TlNi3O6 (C2/m) was studied in r2SCAN+U, where its effective density of valence states at 300 K equals 2.7e+20 per cm³, its distance to the next valence band of its spin equals 0.08 eV and its distance to the valence top of the other spin equals 1.11 eV.

Ba2Rh2Sn2N (C2/m) was studied in DFT (r2SCAN), where its interband ε2 (3 eV) equals 8.9 and its interband ε2 (5 eV) equals 4.5.

Al2AmSi2O8 (P-3c1) was studied in DFT (r2SCAN), where its sizes of spin moments (with spin-orbit coupling, Am) equals 6.29 μB and its net spin moment (with spin-orbit coupling) equals 6.86 μB per formula unit.

MgP4O6Cl10 (P-1) was studied in r2SCAN+rVV10, where its electron density of states mass equals 6.2 m_e, its effective density of conduction states at 300 K equals 3.9e+20 per cm³, its distance to the next conduction band equals 0.00 eV, its hole density of states mass equals 13 m_e, its effective density of valence states at 300 K equals 1.1e+21 per cm³ and its distance to the next valence band equals 0.07 eV.